Computed values

Calculations on C12H8Br2GeN2 in C2/c with r2SCAN+rVV10 yield a mean Bader charge (N) of -1.38 e, a mean Bader charge (H) of 0.12 e, a mean Bader charge (Ge) of 1.11 e, a mean Bader charge (C) of 0.17 e and a mean Bader charge (Br) of -0.65 e. Calculations on Rh3SnH in Pm-3m with r²SCAN yield a mean Bader charge (Rh) of -0.26 e, a mean Bader charge (Sn) of 0.90 e and a mean Bader charge (H) of -0.12 e. Calculations on LaRuSbO in P4/nmm with r²SCAN yield a mean Bader charge (La) of 2.00 e, a mean Bader charge (Ru) of -0.44 e, a mean Bader charge (Sb) of -0.20 e and a mean Bader charge (O) of -1.36 e. Calculations on La4CoRu in P21/c with r²SCAN yield a mean Bader charge (La) of 0.92 e, a mean Bader charge (Co) of -1.71 e and a mean Bader charge (Ru) of -1.98 e. Calculations on InTaI6 in C2/m with r2SCAN+rVV10 yield a mean Bader charge (In) of 0.77 e, a mean Bader charge (Ta) of 1.82 e and a mean Bader charge (I) of -0.43 e. With r2SCAN+rVV10, we obtain for Sr4BiTe2Br in I4/mmm a mean Bader charge (Sr) of 1.46 e, a mean Bader charge (Bi) of -1.94 e, a mean Bader charge (Te) of -1.51 e and a mean Bader charge (Br) of -0.90 e. Calculations on BaAu6Al in R-3m with r²SCAN yield a mean Bader charge (Ba) of 1.45 e, a mean Bader charge (Au) of -0.59 e and a mean Bader charge (Al) of 2.06 e. Calculations on TlBeGaBr4 in P21/m with r2SCAN+rVV10 yield a mean Bader charge (Tl) of 0.72 e, a mean Bader charge (Be) of 1.68 e, a mean Bader charge (Ga) of 0.70 e and a mean Bader charge (Br) of -0.78 e. With r²SCAN, we obtain for Sc8PtGa2 in C2/m a mean Bader charge (Sc) of 1.07 e, a mean Bader charge (Pt) of -3.33 e and a mean Bader charge (Ga) of -2.63 e. Calculations on La2Ag6Al9 in P6/mmm with r²SCAN yield a mean Bader charge (La) of 1.46 e, a mean Bader charge (Ag) of -1.25 e and a mean Bader charge (Al) of 0.51 e. Calculations on TiCoZn2 in Pmmn with r²SCAN yield a mean Bader charge (Ti) of 1.31 e, a mean Bader charge (Co) of -0.67 e and a mean Bader charge (Zn) of -0.32 e. Calculations on Cs3RbCd2F9 in P-3m1 with r²SCAN yield a mean Bader charge (Cs) of 0.92 e, a mean Bader charge (Rb) of 0.90 e, a mean Bader charge (Cd) of 1.56 e and a mean Bader charge (F) of -0.76 e. Calculations on CsHo3Te5 in Pnma with r2SCAN+rVV10 yield a mean Bader charge (Cs) of 0.80 e, a mean Bader charge (Ho) of 1.78 e and a mean Bader charge (Te) of -1.22 e. With r2SCAN+rVV10, we obtain for C13H12AgN3S2 in P-1 a mean Bader charge (Ag) of 0.52 e, a mean Bader charge (C) of 0.18 e, a mean Bader charge (N) of -1.33 e, a mean Bader charge (H) of 0.09 e and a mean Bader charge (S) of 0.05 e. Calculations on Tl2InGaI4 in P2/m with r2SCAN+rVV10 yield a mean Bader charge (Tl) of 0.58 e, a mean Bader charge (In) of 0.63 e, a mean Bader charge (Ga) of 0.58 e and a mean Bader charge (I) of -0.59 e. Calculations on Nb2RuPd in P4/mmm with r²SCAN yield a mean Bader charge (Nb) of 0.98 e, a mean Bader charge (Ru) of -0.91 e and a mean Bader charge (Pd) of -1.06 e. Calculations on Ba4Pd2Pt in I-42d with r²SCAN yield a mean Bader charge (Ba) of 1.13 e, a mean Bader charge (Pd) of -1.45 e and a mean Bader charge (Pt) of -1.64 e. Calculations on BaNi4Si12 in Im-3 with r²SCAN yield a mean Bader charge (Ba) of 1.13 e, a mean Bader charge (Ni) of -0.81 e and a mean Bader charge (Si) of 0.18 e. With r²SCAN, we obtain for Y2CuZn4Al3 in P-4m2 a mean Bader charge (Y) of 1.65 e, a mean Bader charge (Cu) of -0.52 e, a mean Bader charge (Zn) of -1.29 e and a mean Bader charge (Al) of 0.79 e. With r2SCAN+rVV10, we obtain for K5AuO2Br2 in Pbam a mean Bader charge (K) of 0.81 e, a mean Bader charge (Au) of 0.09 e, a mean Bader charge (O) of -1.25 e and a mean Bader charge (Br) of -0.83 e. With r2SCAN+rVV10, we obtain for Rb2BaCaBr6 in P21/c a mean Bader charge (Rb) of 0.85 e, a mean Bader charge (Ba) of 1.56 e, a mean Bader charge (Ca) of 1.57 e and a mean Bader charge (Br) of -0.81 e. With r²SCAN, we obtain for La3Zn4Ga4 in Immm a mean Bader charge (La) of 1.47 e, a mean Bader charge (Zn) of -0.38 e and a mean Bader charge (Ga) of -0.72 e. With r2SCAN+rVV10, we obtain for C12H36AgBiI12N4 in P-1 a mean Bader charge (Ag) of 0.33 e, a mean Bader charge (Bi) of 1.15 e, a mean Bader charge (C) of 0.04 e, a mean Bader charge (N) of -1.12 e, a mean Bader charge (H) of 0.19 e and a mean Bader charge (I) of -0.37 e. Calculations on K2BaYF8 in I-4m2 with r²SCAN yield a mean Bader charge (K) of 0.90 e, a mean Bader charge (Ba) of 1.73 e, a mean Bader charge (Y) of 2.42 e and a mean Bader charge (F) of -0.74 e. With r²SCAN, we obtain for Ba2HIO6 in Cm a mean Bader charge (Ba) of 1.65 e, a mean Bader charge (H) of 0.59 e, a mean Bader charge (I) of 3.53 e and a mean Bader charge (O) of -1.24 e. With r²SCAN, we obtain for Mg3Pt2Ge2 in Pbcm a mean Bader charge (Mg) of 1.62 e, a mean Bader charge (Pt) of -1.89 e and a mean Bader charge (Ge) of -0.53 e. Calculations on CaMg4Ag2 in P42/mnm with r²SCAN yield a mean Bader charge (Ca) of 1.40 e, a mean Bader charge (Mg) of 1.18 e and a mean Bader charge (Ag) of -3.06 e. With r²SCAN, we obtain for Sc11Al2Ge8 in I4/mmm a mean Bader charge (Sc) of 1.48 e, a mean Bader charge (Al) of -0.44 e and a mean Bader charge (Ge) of -1.93 e. Calculations on La2Au3Ga in Imm2 with r²SCAN yield a mean Bader charge (La) of 1.63 e, a mean Bader charge (Au) of -1.05 e and a mean Bader charge (Ga) of -0.13 e. Calculations on InGaS3 in P1 with r2SCAN+rVV10 yield a mean Bader charge (In) of 1.40 e, a mean Bader charge (Ga) of 1.31 e and a mean Bader charge (S) of -0.90 e. Calculations on UBi in R-3m with r2SCAN+rVV10 yield a mean Bader charge (U) of 1.46 e and a mean Bader charge (Bi) of -1.46 e. Calculations on Tl2PbThSe4 in P2/m with r2SCAN+rVV10 yield a mean Bader charge (Tl) of 0.56 e, a mean Bader charge (Pb) of 0.95 e, a mean Bader charge (Th) of 2.20 e and a mean Bader charge (Se) of -1.07 e.